TbSF in P4/nmm / r²SCAN / density of states within about 0.2 eV of the Fermi level 1.720 states/eV per atom / spin polarisation near the Fermi level -100 % / largest spin moment on one atom 5.918 μB
molybdenum diphosphide in C2/m / MACE-MPA-0 (machine-learned potential) / lowest optical phonon at the zone centre (negative if imaginary) 143.3 cm⁻¹
SrAuAs in P-6m2 / PET-MAD-S 1.6 (machine-learned potential) / lowest optical phonon at the zone centre (negative if imaginary) 41.34 cm⁻¹
Sc2InN3 in Immm, +1.6% biaxial strain in the (010) plane, other dimensions held / HSE06 / computed smallest direct gap 2.821 eV
Cu3In2GaO6 in C2/m / PET-OMat-S (machine-learned potential) / bulk modulus 127 GPa
ordered GeSe1.5S0.5 in Fmm2 / PBEsol (remark: without LO-TO splitting) / top optical phonon 339 cm-1
Fr2NbOF5 in I4mm / PBEsol / computed smallest direct gap 4.572 eV
W3TiSe4Te4 in Pmm2 / r²SCAN+rVV10 / density of states within about 0.4 eV of the Fermi level 0.350 states/eV per atom
ordered PbS0.4Se0.4Te0.2 in R3m / HISS / volume 29 Å³/atom
HgSnS in Pmn21 / PET-OMAD-S (machine-learned potential) / lowest optical phonon at the zone centre (negative if imaginary) 24.76 cm⁻¹
Li2TlAsO4 in I-42m / PBEsol / lowest optical phonon at the zone centre (negative if imaginary) 74.87 cm⁻¹ / mean electronic relative permittivity 4.152 / long-wavelength refractive index (mean over directions) 2.038 / birefringence (extraordinary less ordinary index) -0.018
NbCo2Cu in P4/mmm, on the lattice of NbRh2Cu / PBEsol (remark: without LO-TO splitting) / top optical phonon 188 cm-1